Simulation summary

TeO2 (space group Ima2), (010) surface, 13.1 Å film / HISS / ionisation energy 8.13 eV
PbSnSe2, neutral Se-on-Pb antisite defect in a sheet, supercell of 36 atoms / r2SCAN+rVV10 (remark: doubtful) / ionisation energy 5.95 eV
IrInO4 (space group I41md, tetragonal), (110) facet, 9.3 Å thick film / PBEsol / ionisation energy 6.18 eV
HfTeHI (space group R3m), sheet, 2 layers / r2SCAN+D3(BJ) (remark: doubtful) / ionisation energy 3.26 eV
Zn5S3Se2 (space group Imm2, orthorhombic), (100) facet, 7.7 Å thick film / r²SCAN / ionisation energy 6.18 eV
Bi2Te3 (dibismuth tritelluride) (space group R3m, rhombohedral), two-dimensional (2D) nanosheet, number of layers: 2 / HISS / ionisation energy 5.59 eV; vs observed: Bi2Te3 (R-3m): ionisation energy 5.3 eV (photoemission threshold)
KNa2P (space group Pmmn, orthorhombic), (010) facet, 9.6 Å thick film / r²SCAN / ionisation energy 2.64 eV
CdO (cadmium monoxide) (space group P63/mmc, hexagonal), (0001) facet, 4.7 Å thick film / TASK / ionisation energy 5.02 eV
HgZn2S3 (space group R3m), (11-20) surface, 7.8 Å film / mBEEF / ionisation energy 6.44 eV
AsP3 (space group Cm, monoclinic), two-dimensional (2D) nanosheet, number of layers: 4 / HSE06+D3(BJ) (remark: doubtful) / ionisation energy 5.83 eV
CsLiSeO4 (space group F-43m, cubic), (110) facet, 14.4 Å thick film / LDA / ionisation energy 6.75 eV
Cu2HgSiSeTe3 (space group Cm, monoclinic), (010) facet, 8.5 Å thick film / r²SCAN (remark: doubtful: the cells may differ in a second way, such as a distortion that only some of them made, so their differences needn't come from the stated change) / ionisation energy 5.41 eV
Sb6S3Se2Te4 (space group Cm, monoclinic), two-dimensional (2D) nanosheet, 1-layer-thick film / vdW-DF3-opt1 (remark: doubtful) / ionisation energy 5.21 eV
Cd2Hg2ZnS5 (space group Cm, monoclinic), (010) facet, 8.1 Å thick film / HSE06 / ionisation energy 6.41 eV
TlAu3O6 (space group C2/m, monoclinic), two-dimensional (2D) nanosheet, number of layers: 2 / r2SCAN+D3(BJ) / ionisation energy 6.86 eV
HfO2 (space group P42/nmc), (100) surface, 8.9 Å film / optB88-vdW (remark: doubtful: the cell's symmetry or starting geometry may have kept it from a lower structure) / ionisation energy 5.52 eV